reduced-density amorphous InGaZnO4 (ρ = 4.75 g cm⁻³), O atom (bonded to 2 In and 2 Zn at 1.97 to 2.34 Å), no defects, quench #3 by r2SCAN with semicore states (remark: such values missed their lab check; a learned potential made the glass) -> quadrupole coupling C_Q of ¹⁷O -2.89 MHz